Computed values

r2SCAN predicts that GaAlB2N4 [Amm2] has a hole effective mass mh* harmonically averaged over directions of 0.617 m0. GFN1-xTB (tight binding) gives SnSi7C8 [R3m] (+2% isotropic strain within the (0001) plane) a hole effective mass mh* harmonically averaged over directions of 1.098 m0. r2SCAN gives cubic perovskite potassium lead tribromide a hole effective mass mh* harmonically averaged over directions of 0.172 m0. PBE gives PbSi2N4 [Pm] (remark: doubtful) a hole effective mass mh* harmonically averaged over directions of 1.990 m0. GFN1-xTB (tight binding) gives 33R-carborundum (ε_[1-100] = -3%, uniaxial) a hole effective mass mh* harmonically averaged over directions of 1.025 m0. Experimentally, unstrained SiC (alpha, wurtzite, P63mc) has a hole mass of 1 m_e (300 K). r2SCAN+D3(BJ)-ATM predicts that ZnSnF6 (zinc hexafluorostannate) [Pm] (-1% isotropic strain within the (100) plane) (remark: doubtful) has a hole effective mass mh* harmonically averaged over directions of 7.546 m0. PBE gives InAlO3 [R3c] (remark: doubtful) a hole effective mass mh* harmonically averaged over directions of 2.648 m0. PBE gives ScGa2AlO6 [Cm] (-0.75% isotropic strain within the (100) plane) (remark: doubtful) a hole effective mass mh* harmonically averaged over directions of 2.356 m0. PBE predicts that SnGe4SiN8 [R3m] has a hole effective mass mh* harmonically averaged over directions of 0.835 m0. PBEsol gives tetragonal barium dioxide (ε_[100] = +2%, uniaxial) (remark: doubtful) a hole effective mass mh* harmonically averaged over directions of 2.603 m0. PBE gives MgZnO2 [P3m1] (ε_[11-20] = -0.75%, uniaxial) a hole effective mass mh* harmonically averaged over directions of 0.890 m0, a strain energy per atom of 0.288 meV/atom and a σ (uniaxial, tension positive) of -0.918 GPa. PBEsol predicts that Ga2PAs [Pmn21] (+2% isotropic strain within the (001) plane) has a hole effective mass mh* harmonically averaged over directions of 0.125 m0, a strain energy per atom of 6.425 meV/atom and a direction-averaged in-plane stress σip (positive for tension) of 2.360 GPa.